Computed values

Crystal & Symmetry & System & Functional & Remark & Result \\
\hline
SrAg2Te2 & P-3m1 & (10-11) surface, 14.2 Å film & LDA & doubtful: it includes the strain energy of another functional's geometry & surface energy 0.32 J/m² \\
tetragonal Ag₄Pd₅(1 0 0) & #139 & film thickness 12.6 Å & HSE & doubtful: it includes the strain energy of another functional's geometry & surface energy 1.38 J/m² \\
MgAg6Al & P-6m2 & neutral Ag vacancy (site 2 of 2), 24-atom cell, from the pure elements & r²SCAN & - & formation energy 0.81 eV \\
BaCo2B2 & I4/mmm & neutral B vacancy, 25-atom cell, from the pure elements & GGA-PBEsol & - & formation energy 2.40 eV \\
tetragonal Nb₂Se & #129 & nanosheet, thickness of 2 layers & r2SCAN-L & - & theoretical band gap 0.00 eV \\
monoclinic Al₂Pt₈Rh & #12 & - & PET-OMat-S (machine-learned potential) & - & volume 15.1 Å³ per atom \\
monoclinic InLa₃Mg₂ & #12 & thallium substituting for indium, substitution level 1/4 & SCAN+rVV10 & doubtful: it includes the strain energy of another functional's geometry & substitution energy 0.09 eV \\
trigonal NbHg₂F₆(101̄0) & #162 & film thickness 17.3 Å & BEEF-vdW & doubtful & work function 6.60 eV \\